{"formula": "orthorhombic La3Ga3Ge (lanthanum gallium germanide)", "sg": "Imm2", "xc": "v2-sregTM", "mean density of states in a window of roughly ±0.2 eV centred on E_F [states/eV per atom]": 0.766}
{"formula": "Sc3C", "sg": "R-3m", "case": "(11-20) surface, 6.5 Å film", "xc": "r²SCAN+rVV10", "mean density of states in a window of roughly ±0.2 eV centred on E_F [states/eV per atom]": 0.947}
{"formula": "AgPS", "sg": "Pnma", "case": "(100) surface, 11.8 Å film", "xc": "PBEsol", "mean density of states in a window of roughly ±0.2 eV centred on E_F [states/eV per atom]": 0.070}
{"formula": "Ca6AuSb2", "sg": "P-62m", "case": "(10-10) surface, 14.2 Å film", "xc": "HISS", "remark": "doubtful: the k-mesh, or the interpolation on it, may be too coarse", "mean density of states in a window of roughly ±0.2 eV centred on E_F [states/eV per atom]": 0.196}
{"formula": "rhombohedral intermetallic LaPd2Ga(10-10) surface", "sg": "R-3m", "case": "film thickness 7.6 Å", "xc": "r²SCAN+SOC", "mean density of states in a window of roughly ±0.2 eV centred on E_F [states/eV per atom]": 0.612}
{"formula": "monoclinic intermetallic Hf2Ta3(001) surface", "sg": "C2/m", "case": "film thickness 5.8 Å", "xc": "r2SCAN", "mean density of states in a window of roughly ±0.2 eV centred on E_F [states/eV per atom]": 1.194}
{"formula": "cubic intermetallic Ca2AgIn(110) surface", "sg": "Fm-3m", "case": "film thickness 5.3 Å", "xc": "r2SCAN", "remark": "doubtful", "mean density of states in a window of roughly ±0.2 eV centred on E_F [states/eV per atom]": 0.469}
{"formula": "tetragonal intermetallic FeCo5(110) surface", "sg": "P4/mmm", "case": "film thickness 5.2 Å", "xc": "r2SCAN", "mean density of states in a window of roughly ±0.2 eV centred on E_F [states/eV per atom]": 0.718, "spin polarization ratio near the Fermi energy [%]": -60.70, "maximum spin magnetic moment on a single atom [μB]": 3.043}
{"formula": "LaRhPdP2 (lanthanum rhodium palladium phosphide)", "case": "(100) film, thickness ≈ 8 Å, indices referred to the ordered cell", "xc": "WC", "mean density of states in a window of roughly ±0.2 eV centred on E_F [states/eV per atom]": 0.607}
{"formula": "MnRh2Al", "sg": "Fm-3m", "case": "(110) surface, 4.2 Å film", "xc": "r²SCAN+SOC", "mean density of states in a window of roughly ±0.2 eV centred on E_F [states/eV per atom]": 0.685, "maximum spin magnetic moment on a single atom [μB]": 4.092, "maximum absolute site-resolved orbital moment m_orb [μB]": 0.006}
{"formula": "Ba8Au2P", "sg": "C2/m", "case": "(110) surface, 15.9 Å film", "xc": "HSE06", "mean density of states in a window of roughly ±0.2 eV centred on E_F [states/eV per atom]": 0.803}
{"formula": "hexagonal intermetallic VPd3(0001) surface", "sg": "P6_3/mmc", "case": "film thickness 6.6 Å", "xc": "HSE06", "remark": "doubtful: the cells may be in different spin or electronic states, so their differences needn't come from the stated change", "mean density of states in a window of roughly ±0.2 eV centred on E_F [states/eV per atom]": 0.325, "spin polarization ratio near the Fermi energy [%]": 36.60, "maximum spin magnetic moment on a single atom [μB]": 2.178}